DFT results

Q: What does HSE06 give for the F_N–Mg_Ga complex in wurtzite GaN (charge 0, spin 1/2, about C1 symmetry, nucleus: Ga with 3 N at 1.95 to 1.96 Å, with the most spin) (remark: this charge is never the stable one; the isotropic part lacks core polarization)?
A: The ⁶⁹Ga isotropic hyperfine coupling is 2061 MHz and the ⁶⁹Ga anisotropic hyperfine parameter b (A∥ = a + 2b) is 91.9 MHz.

Q: What does HSE06 give for the Ge_Ga–Ti_Ga complex in β-Ga2O3 in C2/m (charge +1, spin 1/2, on the Ga site with 4 O at a mean 1.84 Å and the Ga site with 6 O at a mean 2.00 Å, about C1 symmetry, nucleus: Ga with 6 O at 1.93 to 2.07 Å, 3.05 Å from the atom with the most spin) (remark: rough, as it's sensitive to the k-mesh; the isotropic part lacks core polarization)?
A: The ⁶⁹Ga isotropic hyperfine coupling is 123 MHz and the ⁶⁹Ga anisotropic hyperfine parameter b (A∥ = a + 2b) is 1.42 MHz.

Q: What does HSE06 give for an Au_Ga center in 3C-GaP (charge -1, spin 1/2, about Cs symmetry, nucleus: Ga with 4 P at 2.35 to 2.38 Å, 5.87 Å from the atom with the most spin, mean of 2 alike) (remark: the isotropic part lacks core polarization)?
A: The ⁶⁹Ga isotropic hyperfine coupling is 35.1 MHz and the ⁶⁹Ga anisotropic hyperfine parameter b (A∥ = a + 2b) is 5.64 MHz.